[DFT-HSE06] AlFeLa2O6 [I4/m, tetragonal], under biaxial strain of +3% in the (001) plane, other dimensions fixed (remark: not the ground state): nearest-neighbor distance averaged over all atoms = 2.053 Å, shortest Fe–X distance (X in the first shell) = 1.985 Å, longest Fe bond length in the first coordination shell = 2.069 Å
[DFT-r2SCAN] AlPt6Ti [P4/mmm, tetragonal], at the lattice parameters of MgTiPt6: nearest-neighbor distance averaged over all atoms = 2.763 Å, ⟨dNN⟩ (Al site, 12-fold coordination) = 2.780 Å
[DFT-r2SCAN] Cd3Pb2STe4 [R3m, rhombohedral], at the lattice parameters of Cd3Hg2STe4: nearest-neighbor distance averaged over all atoms = 2.749 Å, ⟨dNN⟩ (Pb site, 4-fold coordination) = 2.981 Å
[DFT-r2SCAN] Ge2NiRuSr [I-4m2, tetragonal], under biaxial strain of +3% in the (001) plane, other dimensions fixed: nearest-neighbor distance averaged over all atoms = 2.616 Å, shortest Ru–X distance (X in the first shell) = 2.430 Å, longest Ru bond length in the first coordination shell = 2.430 Å
[r2SCAN+rVV10] RuSeF [P3m1], on the lattice of RuSF: nearest-neighbor distance averaged over all atoms = 2.302 Å, ⟨dNN⟩ (Se site, 3-fold coordination) = 2.358 Å
[DFT-r2SCAN] 6H-SiC [P63mc], +3% biaxial strain in the (11-20) plane, other dimensions held: nearest-neighbor distance averaged over all atoms = 1.911 Å, shortest Si–X distance (X in the first shell) = 1.910 Å, longest Si bond length in the first coordination shell = 1.947 Å
[DFT-r2SCAN] defect chalcopyrite CdAl2Se4 [I-4], on the lattice of MgAl2Se4: nearest-neighbor distance averaged over all atoms = 2.430 Å, ⟨dNN⟩ (Cd site, 4-fold coordination) = 2.646 Å
[DFT-r2SCAN] AlAs4BGa2 [I-42m, tetragonal], at the lattice parameters of Ga2AlBP4: nearest-neighbor distance averaged over all atoms = 2.152 Å, average As-site bond length (first coordination sphere) = 2.033 Å
[DFT-r2SCAN] Hf3InN [Pm-3m, cubic], at the lattice parameters of Ti3InN: nearest-neighbor distance averaged over all atoms = 2.264 Å, ⟨dNN⟩ (Hf site, 2-fold coordination) = 2.091 Å
[DFT-r2SCAN] LuPd [Cmcm, orthorhombic], at the lattice parameters of YPd: nearest-neighbor distance averaged over all atoms = 2.903 Å, ⟨dNN⟩ (Lu site, 7-fold coordination) = 2.982 Å
[DFT-HSE06] half-Heusler GePtTi [F-43m, cubic], +2% strain along the [001] axis, no transverse cell relaxation: nearest-neighbor distance averaged over all atoms = 2.586 Å, shortest Pt–X distance (X in the first shell) = 2.586 Å, longest Pt bond length in the first coordination shell = 2.586 Å
[DFT-r2SCAN] InPd3Sr2 [R-3m, rhombohedral], at the lattice parameters of Ca2Pd3In: nearest-neighbor distance averaged over all atoms = 2.858 Å, ⟨dNN⟩ (Sr site, 16-fold coordination) = 3.300 Å